Calculated properties

We ran optB88-vdW on rev-vdW-DF2 geometries on an ordered monolayer of the carboxylic acid C5H10O2 (R-COOH → RCOO* + H*, R = butyl, H* on a surface anion) on clean RuO2(110) (areal density 5.1 nm⁻², 2-molecule supercell) (remark: not checked against measurements; r2SCAN+rVV10's magnetism here may be an artefact; not every molecule is bonded to the surface; protons moved, so the layer isn't quite the equation's product; without spin, though the layer may be magnetic) and found that its reaction energy per molecule (from the uncoated surface and the gas, negative if favourable) is -2.29 eV.
When a Ge dangling bond (backed by three Ge) near the interface of HfO2 on Ge(001) (0.7 Å into the Ge from interface 2, the lower (001) face of Ge against HfO2, total charge +1, reaction: Ge-H → bare Ge + H in a nearby bond) is calculated with r2SCAN (remark: one path at one site in one model; an end point may not be fully relaxed; the path dips below its end; a carrier stays in the bands, so the reacting atoms have another charge; not checked against measurements), the reverse barrier is 0.38 eV and the reaction energy (final less initial state) is 1.26 eV.
We ran PBEsol on HSE06 geometries on the Mg-Zr pair (Mg_Al–Zr_Al) in aluminum nitride (charge -1, spin 1/2, about Cs symmetry, nucleus: Al with 4 N at 1.86 to 1.91 Å, 3.3 Å from the atom with the most spin, mean of 2 alike) and found that its quadrupole coupling eQVzz/h of ²⁷Al is -3.02 MHz and its net spin on the atom (in its Voronoi cell) is 0.014 electrons.
When the Ti-H pair (Ti_Hf–H_i) in hafnon (hafnium silicate) (charge 0, spin 1/2, about C1 symmetry, nucleus: O with 1 Si at 1.62 Å, 1 Ti at 2.14 Å and 1 Hf at 2.23 Å, 2.14 Å from the atom with the most spin) is calculated with HSE06 (remark: the sign means little, as η is near 1), the quadrupole coupling eQVzz/h of ¹⁷O is 2.87 MHz and the field-gradient asymmetry η is 0.97.
When La diffusing by the vacancy mechanism in tantalum carbide (Fm-3m) (substitutional on the Ta site, paired with V_Ta) is calculated with r2SCAN (remark: this method missed its lab check), the activation energy of diffusion at a fixed vacancy concentration is 4.86 eV.
We ran HSE06 on a Hf-on-Ga substitution (Hf_Ga) in ordered Ga0.25Al0.75P (P-43m) (atomically ordered alloy) (remark: spin-orbit coupling matters here, and is left out; less sure for a partly filled d or f shell; this method missed its lab check) and found that its transition level above valence band (+1/0) is 1.95 eV and its transition level below conduction band (+1/0) is 0.35 eV.
We ran PBE0-D3(BJ)/SMD//B3LYP-D4 on OH⁻-induced rupture of the Si–Si bond in the model silicon cluster SiF3-SiF3 in water (3 additional explicit water molecules, 1 M etchant, associative mechanism) (remark: this method missed its lab check) and found that its Gibbs energy of the reactant complex relative to the separated reactants (25 °C) is 41.4 kJ/mol, its Gibbs energy of the first transition state relative to the separated reactants (Si-O forms and H transfer, 25 °C) is 47.3 kJ/mol, its Gibbs energy of the first intermediate relative to the separated reactants (adduct, 25 °C) is -107.7 kJ/mol, its Gibbs energy of the second transition state relative to the separated reactants (Si-Si breaks, 25 °C) is -63.8 kJ/mol, its Gibbs energy of the second intermediate relative to the separated reactants (with the bond broken and a new group on the center, 25 °C) is -72.5 kJ/mol and its Gibbs energy of the third intermediate relative to the separated reactants (with the bond broken and a new group on the center, 25 °C) is -72.3 kJ/mol.
We ran RPA@PBEsol//r2SCAN+rVV10 on the reaction HF(g) → HF(surface, split or whole) on HF/α-Al2O3(1-102) adsorption system (12.3 molecules nm⁻², initially clean surface) (cell area 1.22 nm²) (remark: not checked against measurements; a rebuilt layer, which a real surface needn't reach) and found that its mean reaction energy (from zero up to this coverage) is -1.59 eV.
When the O atom (of those within 4 Å) whose 1s level changes most at an O vacancy (charge 0) in In-Ga-Zn oxide (amorphous, 1:1:4 metal atomic ratio) is calculated with r2SCAN with half a core hole (remark: such values missed their lab check; a learned potential made the glass; some sites may ionize in a larger cell; some sites include a lasting rearrangement of the glass), the onset of the O K-edge absorption (where the cross-section reaches 0.25 Mb, with 1 eV broadening, calibrated to ZnO's measured peak, mean over 25 sites) is 531.65 eV, the onset of the O K-edge absorption (where the cross-section reaches 0.25 Mb, with 1 eV broadening, calibrated to ZnO's measured peak, lowest of 25 sites) is 530.98 eV, the onset of the O K-edge absorption (where the cross-section reaches 0.25 Mb, with 1 eV broadening, calibrated to ZnO's measured peak, highest of 25 sites) is 532.52 eV, the scatter (1σ) of the onset of the O K-edge absorption (over 25 sites) is 0.42 eV, the onset of the O K-edge absorption (where the cross-section reaches 0.25 Mb, with 1 eV broadening, calibrated to ZnO's measured peak, mean over the 5 sites where it's bonded to 1 Ga and 3 Zn) is 532.11 eV and the onset of the O K-edge absorption (where the cross-section reaches 0.25 Mb, with 1 eV broadening, calibrated to ZnO's measured peak, mean over the 3 sites where it's bonded to 2 In and 2 Zn) is 531.31 eV.
When a two-Si-coordinated N dangling bond with extra F near the interface of Si3N4 and the polar faces of GaN (1.8 Å from the N-face GaN (000-1) interface (interface 2) into the amorphous Si3N4) is calculated with TASK (remark: one site in one model; a metastable level in HSE06; the glass itself may hold the carrier; a lower structure may be missing; a nearby site is lower; a lower state of another sort isn't counted; the carrier is trapped on other atoms nearby; the same calculation in HSE06 missed its lab check), the transition level above valence band of GaN (+1/0) is 0.57 eV.
We ran r2SCAN+rVV10 on a Pd-on-Sb substitution (Pd_Sb) in stibnite (antimony sulfide) (Wyckoff position 4c, coordinated by 5 S at an average distance of 2.70 Å) (remark: the spin is unsure) and found that its unpaired electrons (charge +1) is 0.0, its unpaired electrons (charge 0) is 1, its unpaired electrons (charge -1) is 0.0, its unpaired electrons (charge -3) is 0.0 and its local moment on the Pd atom (charge 0, in its PAW sphere) is 0.35 μB.
When an In atom (bonded to 5 O; 3.49 Å from the defect) at interstitial H (charge -1; as H on metal; nearest metals In at 1.7 Å, Zn at 2.2 Å, Ga at 3.0 Å, In at 3.1 Å and In at 3.5 Å) in amorphous In-Ga-Zn oxide (In:Ga:Zn = 10:1:1) is calculated with r2SCAN (remark: such values missed their lab check, which had only other elements; a learned potential made the glass; usually not the lowest form at this charge; includes a lasting rearrangement of the glass), the quadrupole coupling C_Q of ¹¹⁵In is -296 MHz and the field-gradient asymmetry η is 0.81.
When one Ar atom in amorphous Ta3N5 (at one cell's bottleneck, in a ring of 5 Ta and 5 N atoms, centred 1.78 Å from the nearest atom of the undisturbed glass, closest contact Ar to N 2.44 Å) is calculated with r2SCAN+rVV10 (remark: not checked against measurements; a learned potential made the glass; bonds of the glass change; a lower path may be missing), the barrier to permeation (highest point of the easiest path through the glass, relative to the free gas) is 5.70 eV and the zero-point correction to the barrier to permeation is 0.04 eV.
We ran HSE06 on Ce-substituted wurtzite ZnO (cation-site fraction 4.17%) with compensating cation vacancies (cation-site fraction 4.17%) (unstressed, disorder represented by a single Zn44Ce2O48 quasirandom cell) (remark: this method missed its lab check) and found that its theoretical band gap (counting any defect levels) is 2.66 eV.
We ran HSE06 on the Ta-Zr pair (Ta_Hf–Zr_Hf) in ferroelectric orthorhombic hafnia (charge -1, spin 1, about C1 symmetry, nucleus: Hf with 7 O at 2.05 to 2.23 Å, 3.42 Å from the atom with the most spin) (remark: hardly checked against measurements for such a metal; the electron may be partly the host's own; the isotropic part lacks core polarization) and found that its principal ¹⁷⁷Hf hyperfine value (smallest in size) is 8.65 MHz, its principal ¹⁷⁷Hf hyperfine value (middle in size) is 9.03 MHz and its principal ¹⁷⁷Hf hyperfine value (largest in size) is 9.48 MHz.
When a Cu-on-Ti substitution (Cu_Ti) in rutile (titanium dioxide) (defect charge of -3) is calculated with r2SCAN (remark: such values missed their lab check, which had only other elements), the initial-state Ti 2p binding-energy shift from the perfect crystal (mean over 2 atoms 2.9 Å from the defect's centre) is -0.33 eV and the initial-state Ti 2p binding-energy shift from the perfect crystal (mean over 6 atoms 3.5 Å from the defect's centre) is -0.33 eV.
We ran RPBE on Sn diffusion along the (10-11)[1-210] symmetric tilt grain boundary in hcp Ru (remark: the same calculation in r2SCAN missed its lab check) and found that its activation energy including any defect formation (along [1-210]) is 3.23 eV, its activation energy including any defect formation (along [10-1-2]) is 3.88 eV, its activation energy in the easiest direction minus the bulk's is -1.22 eV and its activation energy in the easiest direction minus the bulk's, plus the segregation energy is -1.45 eV.
We ran HSE06 on interstitial N near the interface of amorphous HfO2 on amorphous InGaZn4O7 (0.6 Å into the amorphous HfO2 from interface 2, bonded to 3 O at charge +5, bonded to 1 Hf + 1 In + 1 O + 1 Zn at charge -1) (remark: one site in one model; includes a wider rearrangement of the stack; not converged with the cell's size; its depth differs with its charge; this method missed its lab check; includes rebonding) and found that its vertical level above valence band of amorphous InGaZn4O7 (charge +2 to +3) is 0.30 eV, its relaxation energy after the vertical transition (charge +2 to +3) is 1.83 eV and its mass-weighted displacement ΔQ between the charge states (+3/+2) is 15.0 amu^½ Å.
We ran optB86b-vdW on r2SCAN geometries on a Be-on-N substitution (Be_N) in divanadium nitride (P-31m) (energetically preferred site among the inequivalent ones) (remark: not checked against measurements) and found that its solution energy (against bulk Be and N2) is 4.83 eV.
When the Al-H pair (Al_La–H_i) in hexagonal lanthana (charge +1, C1 but nearly Cs symmetry, local vibrational mode: the 7th highest of 7, shared by the defect's Al and H) is calculated with r2SCAN, the isotope shift of the harmonic wavenumber (¹⁸O in place of ¹⁶O at an O 1.80 Å from the defect's Al) is -11.3 cm-1.
We ran ωB97M-V//ωB97X-D3(BJ) on the product adduct in the gas-phase ligand-exchange reaction of PtHF5 with AlH3 to give PtH2F4 and AlH2F (triplet multiplicity) (remark: not checked against measurements; a species has a lower, rearranged form; strong spin-orbit coupling is left out) and found that its enthalpy at 298 K relative to the separated reactants is -882.2 kJ/mol.
We ran transition-state theory with Eckart tunneling on ωB97M-V//ωB97X-D3(BJ) on the protolytic elimination of CH4 from SiCl(CH3)(OCH3)2 + CH3OH to form SiCl(OCH3)3 in the gas phase (remark: this method missed its lab check on rates) and found that its log10 of the rate constant in cm³ molecule⁻¹ s⁻¹ (100 °C, high-pressure limit) is -37.0, its log10 of the rate constant in cm³ molecule⁻¹ s⁻¹ (200 °C, high-pressure limit) is -32.5, its log10 of the rate constant in cm³ molecule⁻¹ s⁻¹ (300 °C, high-pressure limit) is -29.5 and its log10 of the rate constant in cm³ molecule⁻¹ s⁻¹ (400 °C, high-pressure limit) is -27.4.
We ran r2SCAN on near-interfacial O_i defect in an a-Al2O3/a-InGa3Zn2O8 stack (1.9 Å into the amorphous InGa3Zn2O8 from interface 1, bonded to 2 Ga + 1 Zn at charge +1, bonded to 1 Ga + 1 In + 1 Zn at charge -2) (remark: one site in one model; the defect moves or rebonds away from this site; its depth differs with its charge; the same calculation in HSE06 missed its lab check) and found that its effective correlation energy U (charge 0) is 0.66 eV.
We ran ωB97X-D3(BJ) on gaseous MgCp(OtBu) (name: (tert-butoxo)(cyclopentadienyl)magnesium) and found that its zero-point energy is 5.729 eV.